DFT results

Li3SnC2 [No. 44] by HSE → calculated band-gap energy 0.78 eV